First-principles data

## bare NiAl(110) surface, reaction Hf(MeCp)2Me(OMe) → Hf(MeCp)2(OMe)* + Me* (Hf(MeCp)2Me(OMe) = methoxo(methyl)bis(methylcyclopentadienyl)hafnium), supercell area of 0.92 nm²
r²SCAN+rVV10 results
Bader charge on the reacting Ni atom in the transition state: -1.32 e
Bader charge on the reacting Hf atom in the transition state: 2.08 e
Bader charge on the reacting C atom in the transition state: -0.30 e

## bare NiSi(010), in the setting Pnma, whose b is the shortest axis, reaction C5H14NSi* → CH2* + C4H12NSi* at a full inhibitor layer of (dimethylamino)trimethylsilane (bound by SiMe3(NMe2) → SiC5H14N* + ½ H2; 0.9 per nm²), 1.13 nm² cell
r²SCAN+rVV10 results
remark: the slab has a lower form
Bader charge on the reacting Ni atom in the transition state: -0.49 e
Bader charge on the reacting C atom in the transition state: -1.29 e
Bader charge on the reacting N atom in the transition state: -1.54 e